DFT results

With r²SCAN with semicore states, we obtain for a Ga atom (bonded to 4 O at 1.83 to 1.88 Å) in amorphous In-Ga oxide (In:Ga = 1:2) (defect-free, quenched sample 6) (remark: such values missed their lab check; a learned potential made the glass) a ⁷¹Ga quadrupolar coupling constant C_Q of 28.9 MHz.

Calculations on the gas-phase dissociative electron attachment e⁻ + Se(NHMe)(NEtMe) → Se(NHMe) + NEtMe⁻ with ωB97M-V//ωB97X-D3(BJ) (remark: not checked against measurements) yield a thermodynamic threshold energy at 0 K of 1.25 eV.